When oxygen diffusion via Si⁰–Si²⁺–O in Si(001)/SiO₂ interface model B (entry 12, d(Si–Si) = 2.34 Å, ∠Si–O–Si = 138°) is calculated with HSE06 (VASP, on a learned potential's structure, mesh: 2), the E_f (relative to the atom in c-Si) is -0.8 eV.
When O/Nb(110) (30 L O₂ at 400 K) is calculated with the mean of r2SCAN and BEEF-vdW (remark: a bulk oxide is more stable), the E_ad of the most recently adsorbed O atoms is -3.55 eV and the adsorption energy averaged over all adsorbed O atoms is -4.42 eV.
We ran HSE06+SOC on Sb for Si in plane 1 (site 1, with 3 Ti and 3 Si as neighbours) at a contact of amorphous Ti0.50Si0.50 on Si, sample 11 and found that its E_seg (bulk → site) is -1.12 eV and its electron barrier height shift is -0.034 eV.
When In for Si in plane 3 (site 4, with 4 Si as neighbours) at a contact of amorphous Ti0.62Si0.38 on Si, sample 2 is calculated with a tunnelling model on HSE06+SOC, the common logarithm of the specific contact resistance ρ_c in Ω·cm² is -8.91.
When the reaction of (H₃C)₃Si-OH with one HF molecule is calculated with CCSD(T) (Psi4, basis: def2-TZVPD), the E(products) − E(reactants) is -0.492 eV.
We ran DFT (r2SCAN) on the S-doped Mo Σ3(111) grain boundary (interstitial site 1) and found that its segregation energy per point defect is -2.58 eV, its grain boundary energy is -0.33 J/m^2 and its grain-boundary free volume is 0.936 Å.
When the Ru (11-21) GB + O interstitial (site #1) is calculated with DFT (r2SCAN), the segregation energy per point defect is -0.91 eV, the grain boundary energy is 0.33 J/m^2, the grain-boundary free volume is 0.442 Å and the specific resistance γ_R is 0.764 fΩ m².
When a Σ3(111) boundary in copper with one atom removed from the tightest site per 3-fold cell is calculated with r2SCAN (our DFT code, on a learned potential's structure, mesh ang: 32), the segregation energy per point defect is -0.00712 eV and the grain boundary energy is 1.137 J/m^2.
When oxygen on Re_ML/Tc(0001) is calculated with the mean of r2SCAN and BEEF-vdW, the E_ad of O at 1/4 ML coverage is -3.43 eV, the differential O adsorption energy from 1/4 to 1/2 ML is -3.36 eV, the differential O chemisorption energy (1/2 → 1 ML) is -2.89 eV, the ΔWF at 1/4 ML coverage is 0.16 eV, the wavenumber of the perpendicular mode of adsorbed O at 1/4 ML is 546 cm-1 and the energy of surface–subsurface layer interchange in the presence of chemisorbed O is -0.21 eV/atom.
We ran CCSD(T) (Psi4, basis: cc-pV(T+d)Z) on the insertion reaction Si(NH₂)(SiH₃) + H₃Si–F → H₃Si–Si(NH₂)(SiH₃)–F and found that its product energy relative to separated reactants is -159.58 kJ mol⁻¹.
When Se for Ge in plane 4 (site 5, with 1 Ge and 3 Si as neighbours) at a contact of amorphous Ti0.50(Si,Ge)0.50 on Si0.5Ge0.5, wide sample 3 is calculated with HSE06+SOC, the E_seg (bulk → site) is -1.42 eV and the electron barrier height shift is -0.412 eV.
We ran r2SCAN (VASP, free layers: 4, k points: 16, layers: 7) on the O-covered Al–Ir–Al(111) surface and found that its E_ad of O at 1/4 ML coverage is -4.84 eV and its ΔWF at 1/4 ML coverage is 0.18 eV.
We ran HSE06 (VASP, on relaxed structures) on an elementary sulfur diffusion step along Si(2+)-O-Si(3+) at the interface between (111) silicon and SiO₂ (model A, across site 12, bridge angle 135°) and found that its hopping barrier is 0.99 eV.
We ran DFT (r2SCAN) on the Ru (11-23) GB + S interstitial (site #2) and found that its segregation energy per point defect is -2.34 eV, its grain boundary energy is 0.51 J/m^2, its grain-boundary free volume is 0.610 Å and its specific resistance γ_R is 0.711 fΩ m².
We ran DFT (r2SCAN) on Ga_Ge on the film side of the a-Ti₀.₅₀(Si,Ge)0.50/Si₀.₅Ge₀.₅ contact (sample 4, site 9, neighbors: 5 Ti + 1 Ge + 2 Si) and found that its volume increase due to the dopant is 0.993 Å^3, its energy left over after taking out the dopant atom is 0.00013 eV and its magnitude of the residual volume change ΔV_res after dopant removal is 0.19 Å^3.
When a Σ5(310) copper grain boundary with sulfur occupying interstitial position 1 is calculated with LDA (CP2K, on a learned potential's structure), the specific resistance γ_R is 0.856 fΩ m².